DFT results

r2SCAN gives In_Ti in hexagonal pentatitanium trisilicide (Ti5Si3) in P6_3/mcm (lowest-energy inequivalent site, rich limits bounded by the elemental phases or spontaneous vacancy formation, competing compounds not considered) (remark: not checked against measurements) a solution energy of In under Ti-rich conditions, relative to bulk In of 1.90 eV and a solution energy of In under Si-rich conditions, relative to bulk In of 0.59 eV.